Simulation summary

- amorphous Ru36Mo24N40, melt-quenched: DFT (PBEsol) (remark: some light atoms bonded to each other; not fully relaxed; a learned potential made the glass) shortest distance from Mo to the nearest Mo 2.52 Å, shortest distance from Mo to the nearest Ru 2.45 Å, shortest distance from Mo to the nearest N 1.86 Å, shortest distance from Ru to the nearest Ru 2.43 Å, shortest distance from Ru to the nearest N 1.86 Å, shortest distance from N to the nearest N 1.29 Å